Computed values

ωB97M-V//ωB97X-D3(BJ) predicts that the gas-phase dissociation BMe2(OMe)⁺ → BMe(OMe)⁺ + CH3 (remark: not checked against measurements) has a reaction energy for dissociation at 0 K of 0.43 eV.

ωB97M-V//ωB97X-D3(BJ) predicts that F loss from FeF(CO)3⁺ to give Fe(CO)3⁺ in the gas phase (remark: not checked against measurements) has a reaction energy for dissociation at 0 K of 3.93 eV.

ωB97M-V//ωB97X-D3(BJ) gives anion dissociation (AlBr2⁻ → AlBr⁻ + Br, gas phase) (remark: not checked against measurements) a reaction energy for dissociation at 0 K of 4.58 eV.

ωB97M-V//ωB97X-D3(BJ) predicts that formation of the Cl⁺ fragment ion from gaseous IrO2Cl2⁺ by neutral loss of IrO2Cl (remark: not checked against measurements; unsure, as CCSD(T) disagrees) has a reaction energy for dissociation at 0 K of 4.23 eV.

ωB97M-V//ωB97X-D3(BJ) gives the dissociation of gas-phase CuS⁺ into Cu⁺ and S (remark: not checked against measurements) a reaction energy for dissociation at 0 K of 2.07 eV.

ωB97M-V//ωB97X-D3(BJ) gives formation of the F⁺ fragment ion from gaseous SOF4⁺ by neutral loss of SOF3 (remark: not checked against measurements) a reaction energy for dissociation at 0 K of 8.95 eV.

ωB97M-V//ωB97X-D3(BJ) gives V⁻ formation from gas-phase VI⁻ by iodine atom loss (remark: not checked against measurements; includes a large, rough spin-orbit shift; a ground state's spin is unsure) a reaction energy for dissociation at 0 K of 3.72 eV.

ωB97M-V//ωB97X-D3(BJ) gives the dissociation of Mo(CO)3(NH3)⁺ into Mo(CO)2(NH3) and CO⁺ in the gas phase (remark: not checked against measurements; far from the other functionals; a ground state's spin is unsure) a reaction energy for dissociation at 0 K of 9.70 eV.

ωB97M-V//ωB97X-D3(BJ) gives the gas-phase dissociation Al(iPr)2⁻ → Al(iPr) + iPr⁻ (remark: not checked against measurements) a reaction energy for dissociation at 0 K of 2.75 eV.

ωB97M-V//ωB97X-D3(BJ) gives the gas-phase dissociation ZnCl(iPr-amd)⁺ → ZnCl⁺ + iPr-amd (iPr-amd: N,N'-diisopropylacetamidinato) (remark: not checked against measurements) a reaction energy for dissociation at 0 K of 5.08 eV.

ωB97M-V//ωB97X-D3(BJ) gives the gas-phase formation of F⁻ and HfF3(OH2) from the loosely held adduct HfF4(OH2)⁻ (remark: not checked against measurements) a reaction energy for dissociation at 0 K of 3.75 eV.

ωB97M-V//ωB97X-D3(BJ) predicts that formation of the Br⁺ fragment ion from gaseous ZrClBr2⁺ by neutral loss of ZrClBr (remark: not checked against measurements) has a reaction energy for dissociation at 0 K of 8.41 eV.